Simulation summary

formula & space group & case & functional & remark & result \\
\hline
cubic AlTiSc$_2$ & Fm$\bar{3}$m, #225 & - & DFT-PBEsol & - & ρ$_{calc}$ 3.488 g/cc; mean distance to the closest neighbouring atom 2.942 Å; a 6.795 Å; average Sc-site bond length (8 nearest neighbors) 2.942 Å \\
cubic ordered Rb$_{0.5}$K$_{0.5}$Br & Fm$\bar{3}$m, #225 & - & DFT-HSE06 & - & ρ$_{calc}$ 3.443 g/cc; mean distance to the closest neighbouring atom 3.545 Å; a 8.186 Å; average Br-site bond length (8 nearest neighbors) 3.545 Å \\
rhombohedral In$_4$Ca$_2$S$_7$O & R3m, #160 & - & DFT-r2SCAN & - & ρ$_{calc}$ 4.014 g/cc; mean distance to the closest neighbouring atom 2.500 Å; a 7.642 Å; cell length c 19.14 Å; average distance between O and its 4 nearest neighbours 2.318 Å; average distance between S and its 4 nearest neighbours 2.645 Å \\
Mg2SeS & P4/nmm & 4 + 4 superlattice & DFT-r2SCAN & - & ρ$_{calc}$ 3.492 g/cc; mean distance to the closest neighbouring atom 2.603 Å; a 3.775 Å; cell length c 21.31 Å; average distance between Se and its 6 nearest neighbours 2.699 Å; average distance between S and its 6 nearest neighbours 2.636 Å \\
orthorhombic Cd$_3$MgSe$_2$S$_2$ & Cmm2, #35 & - & DFT-r2SCAN & - & ρ$_{calc}$ 4.593 g/cc; mean distance to the closest neighbouring atom 2.527 Å; a 8.412 Å; b lattice parameter 8.430 Å; cell length c 5.950 Å; average distance between S and its 4 nearest neighbours 2.537 Å \\
monoclinic CuAuK$_2$Se$_2$ & C2/m, #12 & - & DFT-r2SCAN & - & ρ$_{calc}$ 4.400 g/cc; mean distance to the closest neighbouring atom 2.653 Å; a 14.94 Å; b lattice parameter 4.840 Å; cell length c 5.187 Å; cell angle beta (conventional cell) 91.11 ° \\
tetragonal PbZnBeSiAs$_4$ & I$\bar{4}$, #82 & - & DFT-r2SCAN & - & ρ$_{calc}$ 5.612 g/cc; mean distance to the closest neighbouring atom 2.385 Å; a 5.613 Å; cell length c 11.44 Å; average Pb-site bond length (4 nearest neighbors) 2.677 Å \\
Ag2LiRhH6 & Fm-3m & - & DFT-r2SCAN & - & ρ$_{calc}$ 6.313 g/cc; mean distance to the closest neighbouring atom 1.836 Å; a 7.040 Å; average distance between Ag and its 12 nearest neighbours 2.492 Å \\
LiHf4InC2 & P-6m2 & - & DFT-r2SCAN & - & ρ$_{calc}$ 9.949 g/cc; mean distance to the closest neighbouring atom 2.495 Å; a 3.280 Å; cell length c 15.40 Å; average Li-site bond length (12 nearest neighbors) 3.301 Å \\
Ge4 S1 Se6 Te1 & P3m1, no. 156 & - & rVV10 & - & ρ$_{calc}$ 5.338 g/cc; mean distance to the closest neighbouring atom 2.596 Å; a 7.357 Å; cell length c 6.133 Å; average distance between S and its 3 nearest neighbours 2.474 Å; average distance between Te and its 3 nearest neighbours 2.930 Å \\
MgZnSe2 & Cm & - & DFT-r2SCAN & - & ρ$_{calc}$ 4.199 g/cc; mean distance to the closest neighbouring atom 2.485 Å; a 13.61 Å; b lattice parameter 4.096 Å; cell length c 7.130 Å; cell angle beta (conventional cell) 99.86 ° \\
orthorhombic Cu$_3$Pt & Cmmm, #65 & - & DFT-r2SCAN & - & ρ$_{calc}$ 12.70 g/cc; mean distance to the closest neighbouring atom 2.586 Å; a 5.241 Å; b lattice parameter 7.057 Å; cell length c 2.727 Å; average Cu-site bond length (12 nearest neighbors) 2.615 Å \\
hexagonal PtLuP & P$\bar{6}$m2, #187 & - & DFT-r2SCAN & - & ρ$_{calc}$ 12.22 g/cc; mean distance to the closest neighbouring atom 2.574 Å; a 4.071 Å; cell length c 3.798 Å; average Lu-site bond length (12 nearest neighbors) 3.022 Å \\
cubic W$_5$V$_3$ & Im$\bar{3}$m, #229 & - & DFT-r2SCAN & - & ρ$_{calc}$ 15.01 g/cc; mean distance to the closest neighbouring atom 2.680 Å; a 6.190 Å; average V-site bond length (8 nearest neighbors) 2.680 Å \\
monoclinic Hg$_2$Cd$_2$Mg$_2$Te$_3$S$_3$ & C2, #5 & - & DFT-PBEsol & - & ρ$_{calc}$ 5.581 g/cc; mean distance to the closest neighbouring atom 2.571 Å; a 6.161 Å; b lattice parameter 18.09 Å; cell length c 6.159 Å; cell angle beta (conventional cell) 90.05 ° \\
Nb2VAl3 & C2/m & - & DFT-r2SCAN & - & ρ$_{calc}$ 5.552 g/cc; mean distance to the closest neighbouring atom 2.728 Å; a 9.268 Å; b lattice parameter 3.771 Å; cell length c 5.792 Å; cell angle beta (conventional cell) 110.2 ° \\
In2SeBr3Cl & Fmm2 & - & DFT-HSE06 & - & ρ$_{calc}$ 3.907 g/cc; mean distance to the closest neighbouring atom 2.787 Å; a 8.686 Å; b lattice parameter 10.56 Å; cell length c 10.82 Å; average nearest-neighbor distance for chlorine atoms 2.432 Å \\
trigonal SnYRbBr$_6$ & P312, #149 & - & DFT-r2SCAN & - & ρ$_{calc}$ 3.549 g/cc; mean distance to the closest neighbouring atom 2.898 Å; a 7.541 Å; cell length c 7.338 Å; average Y-site bond length (6 nearest neighbors) 2.807 Å \\
tetragonal CuTaSi$_2$ & P4/nmm, #129 & - & DFT-r2SCAN & - & ρ$_{calc}$ 8.999 g/cc; mean distance to the closest neighbouring atom 2.491 Å; a 3.571 Å; cell length c 8.700 Å; average Ta-site bond length (12 nearest neighbors) 2.760 Å \\
CuAuMg4 & No. 97 & - & DFT-r2SCAN & - & ρ$_{calc}$ 5.250 g/cc; mean distance to the closest neighbouring atom 2.735 Å; a 6.500 Å; cell length c 5.355 Å; average Au-site bond length (10 nearest neighbors) 2.747 Å \\
cubic RuNbWV & F$\bar{4}$3m, #216 & - & DFT-r2SCAN & - & ρ$_{calc}$ 11.80 g/cc; mean distance to the closest neighbouring atom 2.696 Å; a 6.227 Å; average Nb-site bond length (8 nearest neighbors) 2.696 Å \\
cubic VZr$_2$Ti & F$\bar{4}$3m, #216 & - & DFT-r2SCAN & doubtful & ρ$_{calc}$ 5.820 g/cc; mean distance to the closest neighbouring atom 2.965 Å; a 6.847 Å; average Zr-site bond length (8 nearest neighbors) 2.965 Å \\
Zr5W & C2/m & - & DFT-r2SCAN & - & ρ$_{calc}$ 8.094 g/cc; mean distance to the closest neighbouring atom 2.892 Å; a 11.14 Å; b lattice parameter 3.430 Å; cell length c 7.328 Å; cell angle beta (conventional cell) 110.3 ° \\
trigonal Ir$_6$Co$_2$Fe & P$\bar{3}$1m, #162 & - & DFT-r2SCAN & not the ground state & ρ$_{calc}$ 18.30 g/cc; mean distance to the closest neighbouring atom 2.596 Å; a 4.645 Å; cell length c 6.443 Å; average distance between Fe and its 12 nearest neighbours 2.641 Å; average distance between Co and its 12 nearest neighbours 2.639 Å \\
tetragonal LiCs$_2$OCl & P4/mmm, #123 & - & DFT-r2SCAN & - & ρ$_{calc}$ 3.900 g/cc; mean distance to the closest neighbouring atom 2.676 Å; a 6.079 Å; cell length c 3.736 Å; average Cs-site bond length (2 nearest neighbors) 3.039 Å \\
hexagonal InAg$_6$Sb & P$\bar{6}$m2, #187 & - & DFT-r2SCAN & - & ρ$_{calc}$ 9.681 g/cc; mean distance to the closest neighbouring atom 2.945 Å; a 6.019 Å; cell length c 4.831 Å; average Ag-site bond length (12 nearest neighbors) 2.989 Å \\
trigonal Ta$_2$Si$_3$C$_5$ & P3m1, #156 & - & DFT-r2SCAN & - & ρ$_{calc}$ 7.066 g/cc; mean distance to the closest neighbouring atom 1.940 Å; a 3.184 Å; cell length c 13.55 Å; average Ta-site bond length (4 nearest neighbors) 2.073 Å \\
tetragonal Cd$_2$Cs$_2$F$_4$BrCl & I4mm, #107 & - & DFT-r2SCAN & - & ρ$_{calc}$ 4.367 g/cc; mean distance to the closest neighbouring atom 2.441 Å; a 5.997 Å; cell length c 14.42 Å; average Cs-site bond length (4 nearest neighbors) 2.970 Å \\
cubic AlZr$_3$C & Pm$\bar{3}$m, #221 & - & DFT-r2SCAN & - & ρ$_{calc}$ 5.629 g/cc; mean distance to the closest neighbouring atom 2.446 Å; a 4.518 Å; average Zr-site bond length (2 nearest neighbors) 2.259 Å \\
rhombohedral Zn$_4$PbS$_2$Se$_3$ & R3m, #160 & - & DFT-HSE06 & - & ρ$_{calc}$ 5.218 g/cc; mean distance to the closest neighbouring atom 2.461 Å; a 4.019 Å; cell length c 52.53 Å; average Pb-site bond length (4 nearest neighbors) 2.856 Å \\
monoclinic Cd$_3$ZnS$_2$Se$_2$ & Cm, #8 & - & DFT-HSE06 & - & ρ$_{calc}$ 5.046 g/cc; mean distance to the closest neighbouring atom 2.494 Å; a 15.35 Å; b lattice parameter 4.180 Å; cell length c 7.231 Å; cell angle beta (conventional cell) 117.6 ° \\
trigonal Sn$_4$S$_2$Se$_5$Te & P3m1, #156 & - & r2SCAN+rVV10 & - & ρ$_{calc}$ 5.602 g/cc; mean distance to the closest neighbouring atom 2.695 Å; a 3.812 Å; cell length c 25.01 Å; average Sn-site bond length (6 nearest neighbors) 2.710 Å \\